Calculated properties

formula & system & theory & result \\
\hline
third transition state in the aqueous cleavage of the Si-Si bond of SiF3-SiH3 (a cluster model of silicon) by HF2⁻ & 3 further explicit waters, etchant at 1 mol/L, associative path; at this point: Si-Si breaks and H transfer & ωB97M-V/SMD//B3LYP-D4 & WBI of the Si–Si bond to the leaving group 0.22; IAO partial charge of the central Si 2.00 e; net atomic charge of the leaving Si from IAO population analysis -0.18 e \\
the intermediate in the aqueous cleavage of the Si-Si bond of Si(SiH3)3-SiH3 (a cluster model of silicon) by HF2⁻ & 3 further explicit waters, etchant at 1 mol/L, associative path; at this point: adduct & ωB97M-V/SMD//B3LYP-D4 & WBI of the Si–Si bond to the leaving group 0.97; IAO partial charge of the central Si 0.14 e; net atomic charge of the leaving Si from IAO population analysis 0.39 e; Wiberg bond order of the new Si–F bond 0.21 \\
second intermediate in the aqueous oxidation of the Si-Si bond of SiH2(OH)-SiH3 (a cluster model of silicon) by H2O2 & 3 further explicit waters, etchant at 1 mol/L, multistep oxidation; at this point: adduct & ωB97M-V/SMD//B3LYP-D4 & WBI of the Si–Si bond to the leaving group 0.96; IAO partial charge of the central Si 0.80 e; net atomic charge of the leaving Si from IAO population analysis 0.37 e \\
intermediate in the aqueous cleavage of the Si-Si bond of Si(SiH3)2(OH)-SiH3 (a cluster model of silicon) by HF with HCl & 3 further explicit waters, etchant at 1 mol/L, its parts already together, associative path; at this point: adduct & ωB97M-V/SMD//B3LYP-D4 & WBI of the Si–Si bond to the leaving group 0.83; IAO partial charge of the central Si 0.71 e; net atomic charge of the leaving Si from IAO population analysis 0.18 e; Wiberg bond order of the new Si–F bond 0.33 \\